Formula, Case, Functional, Remark, Smallest bonded Si–O distance [Å], Distance from Si to its farthest bonded O neighbor [Å], Surface–adsorbate Si–N bond length [Å]
"dried a-SiO2 with strained, exposed Si atoms and 1.4 free OH groups per nm²", "surface Si atom (bonded to 4 O, and to N of the adsorbate; 1.5 Å below the adsorbate-free surface's top heavy atom) beside intact adsorbed N2H4, at a coverage of 0.69/nm²", r²SCAN+rVV10, "one small patch, and a learned potential made the glass; the surface is metastable, as it has a lower form", 1.69, 1.75, 1.90